| formula | system | theory | remark | oxygen K-edge photoabsorption cross section at peak 1 of 3 [Mb] | σ_peak (O K-edge, 2nd of 3 peaks) [Mb] | O K-edge XANES intensity at the top of peak 3 of 3 (as a cross section) [Mb] |
|---|---|---|---|---|---|---|
| reduced-density amorphous InGaZnO4 (ρ = 5.53 g cm⁻³) | O atom (neighbours Ga at 1.86 Å (which has 4 O), Zn at 1.94 Å (4 O), In at 2.32 Å (6 O), In at 2.40 Å (6 O)), defect-free, quenched sample 4, 1 eV broadening, energy scale calibrated to ZnO's measured peak | r²SCAN with half a core hole | not checked against measurements; a learned potential made the glass | 0.85 | 1.26 | 0.49 |